Simulation summary

We ran PBEsol + spin-orbit coupling + Landauer transport on C interstitial at the asymmetric Σ75 (3 -4 0)/(2 -11 10) grain boundary in fcc Ir (misorientation 52.2°) (ML-potential energy ranking 2 of 160 (1 = lowest energy), solute loading 0.9 atoms per nm²) (remark: the same calculation in r2SCAN missed its lab check on pure metals' clean boundaries) and found that its increase in resistance-area product over the clean boundary is 0.017 fΩ m², its RA is 0.629 fΩ m², its mean electron reflectance with the (3 -4 0) grain as the incident side is 55.2 %, its mean electron reflectance with the (2 -11 10) grain as the incident side is 54.6 % and its Landauer conductance divided by cross-sectional area is 0.8726 ×10¹⁵ S/m².